Crystal, Symmetry, Theory, Shear modulus [GPa], Young's modulus [GPa]
LiCa3AlAs2Se2, P2/m, r2SCAN+rVV10, 40, 97
ScH2Br, R-3m, r2SCAN, 19, 47
ReAu5Bi3Sb9, P-3, r2SCAN, 35, 93
MnTi3GeO10, C2/m, r2SCAN+U, 75, 199
TaRu7, P-6m2, r2SCAN, 165, 422
NbCo5, P4/mmm, r2SCAN, 107, 276
strontium dioxide (SrO2), I4/mmm, r2SCAN, 49, 123
ZrPdHg, Pnma, r2SCAN, 42, 115
Y3O3(O2)2, Cm, r2SCAN+rVV10, 40, 107
Sr3MoO6, R-3, r2SCAN, 38, 101
NiCuGa3, P3m1, r2SCAN, 67, 171
MgRuB2, Pnma, r2SCAN, 89, 231
AlB2-type calcium diboride, -, r2SCAN+rVV10, 111, 257
CaHgO2, R-3m, r2SCAN, 17, 48
NaCaHO, Pm, r2SCAN+rVV10, 44, 104
Ca27Mn4SnO32, Cmmm, r2SCAN+U, 74, 185
Au4In3Sb3, P3m1, r2SCAN, 10, 30
RbLi2TaSi4O12, C2, r2SCAN, 42, 105
Mg3CdV4F16, Imm2, r2SCAN+U, 34, 92
La4Pd2ThTe8, P2_1, r2SCAN+rVV10, 24, 62
ScCuBe3Zn, P-6m2, r2SCAN, 88, 210
Mo6Ni3GaN2, P2_1, r2SCAN, 132, 343
La5IrS4, I4/m, r2SCAN, 32, 84
SiC3, I-42d, r2SCAN+rVV10, 284, 649